## rhombohedral Al<sub>2</sub>Ga<sub>3</sub>P<sub>2</sub>Sb<sub>3</sub> (space group R3m)
r2SCAN results
lattice constant a: 4.156 angstrom
lattice constant c: 51.02 angstrom
calculated density: 4.507 g cm⁻³
average distance from each atom to its closest neighbor: 2.483 angstrom
minimum distance between any two atoms: 2.358 angstrom

## monoclinic AgCu<sub>15</sub>Sr<sub>4</sub>As<sub>8</sub> (space group Cm)
r2SCAN results
lattice constant a: 15.24 angstrom
cell length b: 7.908 angstrom
lattice constant c: 10.83 angstrom

## tetragonal Al<sub>2</sub>MnTi (space group P4/mmm), copper incorporated on the manganese sublattice (CuMn), sublattice concentration 1/8
PBEsol results
lattice constant a: 2.778 angstrom
lattice constant c: 7.373 angstrom
average bond length at the dopant site (12 nearest neighbors): 2.646 angstrom
relative change in mean atomic volume: 0.014 %

## orthorhombic scandium orthovanadate (ScVO<sub>4</sub>) (space group Cmcm)
HSE06 results
lattice constant a: 5.659 angstrom
cell length b: 8.472 angstrom
lattice constant c: 6.538 angstrom

## orthorhombic ordered Ba<sub>0.75</sub>Ca<sub>0.25</sub>Te (space group Cmmm)
r2SCAN results
lattice constant a: 9.770 angstrom
cell length b: 13.81 angstrom
lattice constant c: 4.882 angstrom

## SbSe<sub>2</sub>, tin incorporated on the antimony sublattice (SnSb) in a sheet, sublattice concentration 1/12
r2SCAN results
lattice constant a: 3.862 angstrom
out-of-plane distance between the outermost atoms: 3.314 angstrom
average bond length at the dopant site (6 nearest neighbors): 2.712 angstrom
change in the in-plane area per atom: 0.028 %

## tetragonal FeTa<sub>2</sub>B<sub>2</sub> (space group P4/mbm), phosphorus incorporated on the boron sublattice (PB), sublattice concentration 1/12
r2SCAN results
lattice constant a: 5.911 angstrom
lattice constant c: 3.277 angstrom
⟨d<sub>NN</sub>⟩ at the dopant site: 1.994 angstrom
relative change in mean atomic volume: 1.787 %

## orthorhombic zinc selenite (ZnSeO<sub>3</sub>) (space group Pnma), calcium incorporated on the zinc sublattice (CaZn), sublattice concentration 1/8
r2SCAN results
lattice constant a: 6.001 angstrom
cell length b: 7.758 angstrom
lattice constant c: 5.077 angstrom
average bond length at the dopant site (6 nearest neighbors): 2.340 angstrom
relative change in mean atomic volume: 3.143 %

## trigonal Ga<sub>6</sub>V<sub>10</sub>C (space group P-31m)
r2SCAN results
lattice constant a: 7.300 angstrom
lattice constant c: 4.859 angstrom

## orthorhombic strontium tin oxide (SrSnO<sub>3</sub>) (space group Imma), vanadium incorporated on the tin sublattice, sublattice concentration 1/6
r2SCAN results
lattice constant a: 5.691 angstrom
cell length b: 7.964 angstrom
lattice constant c: 5.728 angstrom
average bond length at the dopant site (6 nearest neighbors): 1.960 angstrom
relative change in mean atomic volume: -2.132 %

## TaMnCo2 (space group Fm-3m)
r2SCAN results
lattice constant a: 5.950 angstrom
calculated density: 11.15 g cm⁻³
average distance from each atom to its closest neighbor: 2.577 angstrom
average distance d<sub>avg</sub> from Ta to the 8 nearest atoms: 2.577 angstrom

## Sc4GaN3 (space group P63/mmc), W substituting for Sc (3-fold site), 3.12% W
r2SCAN results
lattice constant a: 3.196 angstrom
lattice constant c: 24.24 angstrom
average bond length at the dopant site (3 nearest neighbors): 2.130 angstrom
relative change in mean atomic volume: -0.961 %

## monoclinic SnGe<sub>3</sub>S<sub>2</sub>Te<sub>2</sub> (space group Cm)
PBEsol results
lattice constant a: 7.242 angstrom
cell length b: 4.055 angstrom
lattice constant c: 13.38 angstrom
calculated density: 5.660 g cm⁻³
average distance from each atom to its closest neighbor: 2.648 angstrom
average distance d<sub>avg</sub> from S to the 6 nearest atoms: 2.808 angstrom

## rhombohedral AlZnAsSe (space group R3m), phosphorus incorporated on the selenium sublattice (PSe), sublattice concentration 1/7
r2SCAN results
lattice constant a: 3.990 angstrom
lattice constant c: 19.66 angstrom
average bond length at the dopant site (4 nearest neighbors): 2.314 angstrom
relative change in mean atomic volume: -0.811 %

## NiAs-type baria, scandium incorporated on the barium sublattice (ScBa), sublattice concentration 1/18
r2SCAN results
lattice constant a: 3.764 angstrom
lattice constant c: 6.591 angstrom
average bond length at the dopant site (6 nearest neighbors): 2.477 angstrom
relative change in mean atomic volume: -0.904 %

## VRh3 (space group Pm-3m), Na substituting for V, 1 in 8
r2SCAN results
lattice constant a: 3.785 angstrom
average bond length at the dopant site (12 nearest neighbors): 2.748 angstrom
relative change in mean atomic volume: 0.893 %

## hexagonal Rh<sub>3</sub>BaGe<sub>2</sub> (space group P6/mmm), arsenic incorporated on the germanium sublattice (AsGe), sublattice concentration 1/12
r2SCAN results
lattice constant a: 5.871 angstrom
lattice constant c: 3.678 angstrom
average bond length at the dopant site (6 nearest neighbors): 2.486 angstrom
relative change in mean atomic volume: 0.035 %

## orthorhombic ordered Mg<sub>2.5</sub>Zn<sub>0.5</sub>N<sub>2</sub> (space group Pmmn), oxygen incorporated on the nitrogen sublattice (ON) (6-fold site), sublattice concentration 1/16
r2SCAN results
lattice constant a: 6.697 angstrom
cell length b: 7.136 angstrom
lattice constant c: 5.146 angstrom
average bond length at the dopant site (6 nearest neighbors): 2.210 angstrom
relative change in mean atomic volume: 1.290 %

## tetragonal bismuth oxytelluride (Bi<sub>2</sub>O<sub>2</sub>Te) (space group I4/mmm), beryllium incorporated on the bismuth sublattice (BeBi), sublattice concentration 1/10
r2SCAN results
lattice constant a: 3.908 angstrom
lattice constant c: 13.15 angstrom
average bond length at the dopant site (4 nearest neighbors): 1.765 angstrom
relative change in mean atomic volume: -1.294 %

## tetragonal Pt<sub>3</sub>CrY<sub>2</sub>Si<sub>4</sub> (space group P-4m2)
r2SCAN results
lattice constant a: 4.079 angstrom
lattice constant c: 10.25 angstrom

## orthorhombic CuYbSb (space group Cmc2<sub>1</sub>), tin incorporated on the antimony sublattice (SnSb), sublattice concentration 1/8
PBEsol results
lattice constant a: 4.454 angstrom
cell length b: 7.714 angstrom
lattice constant c: 7.244 angstrom
average bond length at the dopant site (3 nearest neighbors): 2.614 angstrom
relative change in mean atomic volume: 0.230 %

## tetragonal strontium metatantalate (SrTa<sub>2</sub>O<sub>6</sub>) (space group P4/mmm), hafnium incorporated on the tantalum sublattice (HfTa), sublattice concentration 1/8
r2SCAN results
lattice constant a: 3.945 angstrom
lattice constant c: 8.033 angstrom
average bond length at the dopant site (6 nearest neighbors): 2.068 angstrom
relative change in mean atomic volume: 1.432 %

## chromium gallium carbide MAX phase, gold incorporated on the gallium sublattice (AuGa), sublattice concentration 1/8
PBEsol results
lattice constant a: 2.830 angstrom
lattice constant c: 12.53 angstrom
average bond length at the dopant site (12 nearest neighbors): 2.760 angstrom
relative change in mean atomic volume: 1.129 %

## tetragonal Sn<sub>4</sub>AgSe<sub>5</sub> (space group I4/m)
r2SCAN results
lattice constant a: 9.356 angstrom
lattice constant c: 5.850 angstrom
calculated density: 6.340 g cm⁻³
average distance from each atom to its closest neighbor: 2.924 angstrom
minimum distance between any two atoms: 2.924 angstrom